Calculated properties

r2SCAN+U predicts that the cobalt vanadium oxide CoVO3 in Cc has a magnetic moment of 0.00 μB/atom. r²SCAN predicts that Ag2RuO6As in C2/m has a magnetic moment of 0.00 μB/atom. r²SCAN predicts that the strontium cobalt hydride SrCo2H6 in Fd-3m has a magnetic moment of 0.22 μB/atom. r²SCAN predicts that NiTeSe in C2/m has a magnetic moment of 0.00 μB/atom. HSE06 predicts that TiLaO2N in Ima2 has a magnetic moment of 0.00 μB/atom. r²SCAN predicts that the palladium bromide PdBr2 in R-3m has a magnetic moment of 0.00 μB/atom. r²SCAN predicts that U9B2N9 in Cmmm has a magnetic moment of 0.00 μB/atom. r²SCAN predicts that the potassium gallium oxide KGaO2 in Ima2 has a magnetic moment of 0.00 μB/atom. r2SCAN+rVV10 predicts that the sodium lanthanum gadolinium telluride Na2LaGdTe4 in R-3m has a magnetic moment of 0.00 μB/atom. r2SCAN+rVV10 predicts that Nb2Pb15S3 in P-6m2 has a magnetic moment of 0.00 μB/atom. r2SCAN+rVV10 gives the titanium tin sulfide TiSnS3 in P2_1/c a magnetic moment of 0.00 μB/atom. r²SCAN predicts that CoPaAsH2 in P-6m2 has a magnetic moment of 0.00 μB/atom. r²SCAN predicts that the sodium iron copper arsenide NaFe2CuAs2 in P4/nmm has a magnetic moment of 0.00 μB/atom. r²SCAN gives the calcium iron arsenide CaFe2As2 in I4/mmm a magnetic moment of 0.00 μB/atom. r²SCAN gives ReCsON2 in Pbcm a magnetic moment of 0.00 μB/atom. r²SCAN gives PtHf2O6 in P42/mnm a magnetic moment of 0.00 μB/atom.